Computed values

Calculations on Mn at the Σ5 (310)[001] symmetric tilt grain boundary in fcc Cu (1.24 solute atoms per nm²) with DFT (r2SCAN) (remark: this method missed its lab check) yield a segregation energy at the most stable site, relative to the most stable site in bulk Cu (negative = bound) of -0.56 eV.

With CCSD(T)//ωB97X-D3(BJ), we obtain for the OH⁺ + Sn(OH)2 + 2e⁻ fragmentation channel of gas-phase Sn(OH)3 under electron impact (remark: not checked against measurements) a thermochemical threshold at 0 K of 14.70 eV.

With r2SCAN+rVV10, we obtain for the reaction [C6H13S]* + MoO2Cl2 → Cl* + [C6H13S]MoO2Cl at a full inhibitor layer of hexanethiol (bound by HexSH + OH* → C6H13S* + H2O; 4.5 per nm²), less one molecule per cell, on amorphous Al2O3 with 7.2 OH/nm² (in-plane cell area 1.11 nm²) (remark: not checked against measurements; from a constrained structure, not a true saddle; one patch of a glass that a learned potential made; the products lie above the transition state; the slab has a lower form; the top may be a constrained point on the way into the layer) an apparent activation energy relative to the separated reactants of 0.02 eV.

Calculations on a C atom (in C4H10O3P; bonded to 2 H, C and P) of reacted BuPO3H2 (split into C4H10O3P (on Si) and H (on O)) on dehydrated amorphous SiO2 with strained, exposed Si sites and 1.4 free OH/nm² (areal coverage of 0.69 per square nanometer) with HSE06 ΔSCF on r2SCAN+rVV10 geometries (remark: its lab check passed, but had no case like this; one small patch, and a learned potential made the glass; the surface is metastable, as it has a lower form; other products may be lower) yield a C 1s BE (vs. E_vac of the adsorbate-free surface, one-point calibration to experiment) of 291.17 eV.